DFT results

Compound; Space group; Case; Functional; Result
BaSr3In4; P4/mmm; -; r²SCAN; "real part of the dielectric constant at a wavelength of 633 nm -6.4; optical dielectric constant (imaginary part, 633 nm) 12"
Sn2Pt9Fe; P4/mmm; -; r²SCAN; "shear elastic modulus 72.2 GPa; Young's modulus E 196 GPa; Poisson's ratio 0.36; density ρ 18 g/cm^3; K 229 GPa; elastic anisotropy index Aᵁ 0.15"
V5MnO12; C2; -; r2SCAN+U; "mean Bader charge on manganese atoms 1.66 e; mean Bader charge on vanadium atoms 2.20 e; mean Bader charge on oxygen atoms -1.06 e"
Sn4Cu4La3; Immm; 119Sn Mössbauer spectroscopy; r²SCAN; average isomer shift relative to CaSnO3 or SnO2 1.79 mm/s
La2OS2; Ibam; -; r²SCAN; "hole effective mass along c 0.68 m0; hole effective mass along a 0.89 m0; hole effective mass along the b axis 3.5 m0"
ZnIr3Sr2Ge4; P-4m2; -; r²SCAN; "Zn quadrupolar coupling magnitude 4.59 MHz; highest pure quadrupole resonance frequency of zinc 1.38 MHz"
BiLiGe2O6; C2/c; -; r²SCAN; "per-atom electron population of the occupied Bi(6s) states 1.8; occupied Bi 6s band centre relative to the VBM -7.95 eV; per-atom electron population of the occupied Bi(6p) states 1.2; occupied Bi 6p band centre relative to the VBM -4.06 eV; per-atom electron population of the occupied Ge(4s) states 0.5; occupied Ge 4s band centre relative to the VBM -7.87 eV"
FeAlF6; P-31c; -; HSE; calculated E_g^dir 5.55 eV
Li3InPu3S8; R-3m; -; r²SCAN; volume 22.1 Å³ per atom
Fe3Sn2Ge; P6/mmm; -; r²SCAN; calculated band gap 0.00 eV
Sc5FrTe8; C2/m; -; r2SCAN+rVV10; volume 31.9 Å³ per atom
La4AgIn; P21/m; -; r²SCAN; volume 32.1 Å³ per atom
LaP7; P2_1/c; -; HSE; "calculated E_g^dir 1.58 eV; calculated electronic band gap E_g with SOC included 1.44 eV"
C13H13NO4; P-1; -; r2SCAN+rVV10; volume 8.8 Å³ per atom
Zr6Hf2Mg; P-6m2; -; r²SCAN; "DOS at E_F with SOC 0.97 per eV per atom; E_coh with spin-orbit coupling 5.18 eV/atom"
TlCsO; C2/m; -; r2SCAN+rVV10; "mean Bader charge on cesium atoms 0.77 e; mean Bader charge on thallium atoms 0.47 e; mean Bader charge on oxygen atoms -1.24 e"
Au3K2CsAs2; R-3m; -; r2SCAN+rVV10; "distance to the convex hull 0.0 meV/atom; atomization energy per atom 3.10 eV/atom; density ρ 7.04 g/cm^3; DFT+SOC formation energy -0.570 eV/atom"
Ag2CaSbS4; I-4m2; -; r²SCAN; ρ × λ (worst axis) 65.1 ×10⁻¹⁶ Ω m²
calcite-type CrBO3; -; -; HSE; calculated band gap 4.24 eV
LiNa2I2Br; Cmc2_1; -; r2SCAN+rVV10 shifted to the HSE06 gap; "refractive index in the long-wavelength limit 1.80; ε_inf 3.25; optical constant n at 589 nm 1.85; Δn (long-wavelength limit) 0.010; 589 nm birefringence 0.011; Abbe number 28"
GaYCaGe; Amm2; -; r²SCAN; "Drude plasma frequency 2.83 eV; root-mean-square Fermi velocity 3.82 ×10⁵ m/s; interconnect figure of merit ρλ 25.2 ×10⁻¹⁶ Ω m²; min. plasma freq. 2.24 eV; ω_p,max 3.11 eV; figure of merit ρλ along the optimal transport axis 21.8 ×10⁻¹⁶ Ω m²"
C14H32Gd2O28; P-1; -; r2SCAN+rVV10; "elastic constant C44 19.8 GPa; elastic constant C55 18.6 GPa; elastic constant C66 15.2 GPa; elastic constant C14 -6.8 GPa; elastic constant C15 4.5 GPa; elastic constant C16 -6.5 GPa"
Al2Pd5Yb; I4/mmm; -; r²SCAN; "Yb 5d PDOS at E_F (states/eV/Yb atom) 0.46; Yb 4f PDOS at E_F (states/eV/Yb atom) 3.87; Pd 4d PDOS at E_F (states/eV/Pd atom) 0.22; Al 3p PDOS at E_F (states/eV/Al atom) 0.40"
PtNi2Co; I4/mmm; -; r²SCAN; "ε″ (interband, 0.5 eV) 67; ε″ (interband, 0.75 eV) 48; ε″ (interband, 1 eV) 34; ε″ (interband, 1.25 eV) 34; ε″ (interband, 1.5 eV) 32; ε″ (interband, 2 eV) 29"